Calculated properties

B20-type rhodium germanide, tin substituting for germanium (Sn_Ge), 1-in-16 replacement by DFT-r2SCAN => substitution energy E_sub 0.3 eV
hexagonal La2O2S in P-3m1, (11-20) surface, 6.0 Å film by HSE06@PBE => electron affinity (EA) 1.3 eV
L12 SnPd₃ in Pm3̄m, neutral vacancy on the palladium sublattice (V_Pd), 32-atom simulation cell, Pd-rich chemical potentials by PET-OMAD-S (machine-learned potential) => formation energy E_f 1.4 eV
TlCsP₂S₆ in Imm2 by DFT-PBEsol => atomic volume 27 A^3/atom
NaLi7F8 in Fm-3m by PBE+D3(BJ) => calculated E_gap 8.6 eV
TiHf₇C₅ in Cm by DFT-r2SCAN => ΔE_f -0.9 eV atom⁻¹
Sn₂Si₃CGe₄ in Imm2, bismuth substituting for germanium (Bi_Ge) (site 1 of 4), dopant: Bi, 25% by PBE+D3 => electronic density of states near the Fermi level (within about 0.4 eV) 0.181 states/eV per atom
W₂SSeTe₂ in P3m1, neutral vacancy on the selenium sublattice (V_Se), 24-site supercell, all Δμ = 0 relative to the elemental phases by rev-vdW-DF2 => formation energy E_f 3.3 eV